Compound, Space group, Case, Theory, Remark, Result
Mg2FeTeO6, P1, "(001) surface, ending in Fe over 3 O, from the bulk band edges", HSE06, -, CBM depth below vacuum 3.41 eV
hafnium oxide, Pca21, strontium-vacancy pair (Sr(Hf)–v(O)), PBE0, -, metastable (0/+) thermodynamic transition level above the valence band edge 1.05 eV
La2BaO4, Fd-3m, oxygen self-interstitial, r2SCAN with HSE06 band edges, -, unpaired electron number in the q = +1 state 1; unpaired electron number in the q = 0 state 0.00; unpaired electron number in the q = -2 state 0.00
C12H10O2PbS2, P21/c, -, r2SCAN+rVV10, -, first-neighbor distance r(H–O) 0.98 Å; first-neighbor distance r(H–C) 1.08 Å; first-neighbor distance r(C–O) 1.37 Å; NN C–C separation 1.39 Å; first-neighbor distance r(C–S) 1.77 Å; first-neighbor distance r(Pb–S) 3.01 Å
Ca4(CN2)N2, Pnma, "Na on Ca's site, site 4c at 0.38 0.25 0.88", r2SCAN with HSE06 band edges, -, (−/0) thermodynamic transition level above the valence band edge 0.83 eV; (−/0) thermodynamic transition level below the conduction band edge 1.96 eV
barium magnesium fluoride, Cmc21, "missing fluorine atom, Wyckoff 4a (0, 0.48, 0.35), at the chemical potential limit that most favors the defect", r2SCAN with HSE06 band edges, -, formation energy ΔEf with the Fermi level at the center of the bandgap -1.86 eV
Pt3Ba2O8(110), C2/m, "O-terminated, with O and Ba beneath", r²SCAN, -, out-of-plane displacement of outer oxygen atoms (positive away from the slab centre) -0.36 Å
CuAlSeS, I212121, "Cu vacancy, in the growth that favours it most", r2SCAN with HSE06 band edges, -, formation energy ΔEf with the Fermi level at the center of the bandgap -0.40 eV
Ba5Nb2O9(O2), C2/c, "(110) surface, ending in half a plane of Ba4O2 over O, from the bulk band edges", HSE06, -, ionization potential 4.53 eV
monoclinic fergusonite-type holmium niobate(11-1), -, "O-terminated, with Ho beneath", r²SCAN, 4f levels left out, average surface stress (fxx + fyy)/2 (positive in tension) 1.2 N/m
calcium fluoride, Fm-3m, sodium-hydrogen pair (Na(Ca)–H(i)), HSE06, -, metastable (−/0) thermodynamic transition level above the valence band edge 7.42 eV; metastable (−/0) thermodynamic transition level below the conduction band edge 2.03 eV; metastable (2−/−) thermodynamic transition level above the valence band edge 6.08 eV; metastable (2−/−) thermodynamic transition level below the conduction band edge 3.37 eV
BiMnO(AsO4), P-1, -, r2SCAN+U, -, E_hull 0.0 meV atom⁻¹; calculated density 6.25 g/cm³; heat of formation with spin-orbit effects included -1.636 eV/atom